Calculated properties

Task: estimate the PBE result for SnReSe4 (P2/m).
Answer: near-Fermi-level density of states (DOS, window half-width ≈ 0.2 eV) 0.566 states/eV per atom, spin polarisation of the electronic states near the Fermi level 24.81 % and largest single-site spin moment (m_max) 0.982 μB